First-principles data

LuAgTe2 (P-421m), (100) surface, 6.9 Å film; PBEsol; E_surf: 0.4 J m⁻²
NbSr₃LiO₆ (R3̄c, no. 167), Na_Li center, 1 of 4 replaced; PBEsol; theoretical largest spacing between adjacent energy levels near the Fermi level: 3.428 eV; theoretical E_gap (HOMO-LUMO): 3.428 eV
ordered PbS₀.₅Se₀.₅ (I4₁/amd, no. 141), (110) slab, 8.5 Å thin film; EV93; ionization potential (IP): 4.2 eV
corundum-type Ti2O3 (R-3c), Pd substituting for Ti, 1 in 16; r2SCAN; substitutional energy: 4.9 eV
Sc2Pd3Al (P-3m1), neutral Sc-on-Pd antisite (next to 3 Al, 6 Pd and 5 Sc), 48-atom cell; HSEsol; electronic density of states near the Fermi level (within about 0.4 eV): 0.438 states/eV per atom
Pd₆Ca₂Sb (C2/m, no. 12), (001) slab, 12.1 Å thin film; v2-sregTM; electronic density of states near the Fermi level (within about 0.2 eV): 0.442 states/eV per atom
Al₂MnTi (P4/mmm, no. 123), Cu_Mn center, 1 of 8 replaced; BEEF-vdW (remark: doubtful: it includes the strain energy of another functional's geometry); substitutional energy: 0.3 eV
Co₂MoTi₃ (P4/mmm, no. 123), (101) slab, 8.6 Å thin film; r2SCAN; electron work function: 4.1 eV
Pd3CuGa2 (P4/mmm), (110) surface, 6.6 Å film; r2SCAN; average nearest-neighbor distance: 2.559 angstrom; vertical distance between the film's topmost and bottommost nuclei: 4.744 angstrom; shortest interatomic distance: 2.495 angstrom
RhLaSiN (P4/nmm, no. 129), La_Rh× center, 32-atom supercell; HSE06; electronic density of states near the Fermi level (within about 0.4 eV): 0.258 states/eV per atom
Al₂CuNi (P4/mmm, no. 123), (110) slab, 4.1 Å thin film; HSE06 (remark: doubtful: it includes the strain energy of another functional's geometry); E_surf: 1.4 J m⁻²
GaV₃C₂ (P6₃/mmc, no. 194); LDA; electronic density of states near the Fermi level (within about 0.4 eV): 0.560 states/eV per atom
Cr₂ReO₆ (P4₂/mnm, no. 136), (101) slab, 8.0 Å thin film; vdW-DF-C09 (remark: doubtful: it includes the strain energy of another functional's geometry); E_surf: 1.8 J m⁻²
Ag₄NiSc₅ (P4/mmm, no. 123), (110) slab, 9.3 Å thin film; PBEsol; electron work function: 3.5 eV
ScPd4Au5 (P-1), (001) surface, 12.1 Å film; N12; electronic density of states near the Fermi level (within about 0.2 eV): 0.347 states/eV per atom
Al₂Ga₆NP₇ (Cm, no. 8), V_Al× center (site 2 of 2), vs. pure elements, 48 atoms/cell; PBEsol (remark: doubtful); formation enthalpy: 4.5 eV
IrCeGe₃ (I4mm, no. 107); PBEsol; magnetic moment: 0.1 μB/atom
CdIn5Al6N12 (Amm2), close pair; r2SCAN+D3(BJ); energy change ΔE on forming the pair from isolated defects: -0.009 eV
MoNbN₂ (P6̄m2, no. 187), V_N× center, 36-atom supercell; r2SCAN; mean outward NN displacement Δr around the defect: 0.000 angstrom; maximum displacement of a host atom from its unrelaxed position: 0.074 angstrom
In₄IrCu (P4/mmm, no. 123); PBEsol (remark: doubtful); IrIn₂–CuIn₂ mixing energy (Fm3̄m endmembers as reference): -7.821 meV atom⁻¹
TaLaBa₂O₆ (R3̄, no. 148), Sn_La center, 1 of 4 replaced; mBEEF (remark: doubtful); net spin magnetisation per cell: 0.407 Bohr magnetons; largest single-site spin moment (m_max): 0.170 Bohr magnetons
ZnAg₈Au₂, (001)-cut slab, around 12 Å in thickness, indices relative to the ordered structure's axes, outermost Ag exchanged for Cd; PBEsol; electronic density of states near the Fermi level (within about 0.2 eV): 0.299 states/eV per atom
NbLuN₂ (P6₃/mmc, no. 194), V_Lu× center, vs. pure elements, 32 atoms/cell; HSE06 (remark: doubtful: it includes the strain energy of another functional's geometry); formation enthalpy: 5.1 eV
ScBiO3 (Pnma), (001) surface, 11.1 Å film; HSE06; E_surf: 0.8 J m⁻²